- Hf2GaN (space group P63/mmc, hexagonal): PBEsol+SOC electron phonon coupling lambda 0.35, three lowest branches share of lambda 28 %, superconducting temperature 0.11 K, superconducting temperature anisotropic 0.21 K, superconducting temperature by McMillan's formula 0.12 K, superconducting temperature by Allen and Dynes formula 0.12 K
- MgPdSn (space group F-43m): DFT-r2SCAN electron phonon coupling lambda 0.34, three lowest branches share of lambda 55 %, superconducting temperature 0.00 K, superconducting temperature anisotropic 0.00 K, Sommerfeld coefficient with phonon enhancement 3.9 mJ/(K² mol of formula units), states of both spins at Fermi level 0.42 per eV per atom
- HfTi2N (space group Cmmm, orthorhombic): DFT-r2SCAN electron phonon coupling lambda 0.24, three lowest branches share of lambda 38 %, superconducting temperature 0.00 K, superconducting temperature anisotropic 0.00 K, Sommerfeld coefficient with phonon enhancement 4.5 mJ/(K² mol of formula units), states of both spins at Fermi level 0.39 per eV per atom
- Ru4Al3B2 (space group P4/mmm): DFT-r2SCAN electron phonon coupling lambda 0.30, three lowest branches share of lambda 12 %, superconducting temperature 0.00 K, superconducting temperature anisotropic 1.6 K, Sommerfeld coefficient with phonon enhancement 6.8 mJ/(K² mol of formula units), states of both spins at Fermi level 0.24 per eV per atom
- Ca3Rh2Ga3 (space group Pnma, orthorhombic): DFT-PBEsol electron phonon coupling lambda 0.41, three lowest branches share of lambda 16 %, superconducting temperature 0.23 K, superconducting temperature anisotropic 0.24 K, superconducting temperature by McMillan's formula 0.27 K, superconducting temperature by Allen and Dynes formula 0.28 K
- Sr2Au3ZnGe4 (space group P-4m2): PBEsol+SOC electron phonon coupling lambda 0.59, three lowest branches share of lambda 25 %, superconducting temperature 1.4 K, superconducting temperature anisotropic 1.4 K, superconducting temperature by McMillan's formula 1.6 K, superconducting temperature by Allen and Dynes formula 1.7 K
- A15 W3Si: DFT-r2SCAN electron phonon coupling lambda 0.46, three lowest branches share of lambda 11 %, superconducting temperature 0.90 K, superconducting temperature anisotropic 0.94 K, superconducting temperature by McMillan's formula 1.0 K, superconducting temperature by Allen and Dynes formula 1.0 K; vs expt.: superconducting temperature = 1.2 K (A15)
- antiperovskite La3AlN (space group Pm-3m, cubic): DFT-r2SCAN electron phonon coupling lambda 0.36, three lowest branches share of lambda 20 %, superconducting temperature 0.11 K, superconducting temperature anisotropic 0.14 K, superconducting temperature by McMillan's formula 0.13 K, superconducting temperature by Allen and Dynes formula 0.13 K
- Ca2Au6Ge3 (space group P-62m, hexagonal): PBEsol+SOC electron phonon coupling lambda 0.67, three lowest branches share of lambda 27 %, superconducting temperature 1.6 K, superconducting temperature anisotropic 1.6 K, superconducting temperature by McMillan's formula 1.8 K, superconducting temperature by Allen and Dynes formula 1.9 K
- Ta5Mo4Mn (space group P4/mmm, tetragonal): PBEsol+SOC electron phonon coupling lambda 0.22, three lowest branches share of lambda 13 %, superconducting temperature 0.00 K, superconducting temperature anisotropic 0.00 K, Sommerfeld coefficient with phonon enhancement 14 mJ/(K² mol of formula units), states of both spins at Fermi level 0.49 per eV per atom
- ZrPtAl (space group P-62c, hexagonal): DFT-r2SCAN electron phonon coupling lambda 0.83, three lowest branches share of lambda 20 %, superconducting temperature 6.0 K, superconducting temperature anisotropic 7.0 K, superconducting temperature by McMillan's formula 6.5 K, superconducting temperature by Allen and Dynes formula 6.8 K
- MgNb2B6 (space group P6/mmm, hexagonal): DFT-r2SCAN electron phonon coupling lambda 0.31, three lowest branches share of lambda 28 %, superconducting temperature 0.00 K, superconducting temperature anisotropic 0.00 K, Sommerfeld coefficient with phonon enhancement 4.8 mJ/(K² mol of formula units), states of both spins at Fermi level 0.17 per eV per atom